We ran HSE06 on Ga3AlPAs3 (space group Pmm2) (ε_biax = +1.5% in the (001) plane) and found that its theoretical band-gap energy is 1.70 eV.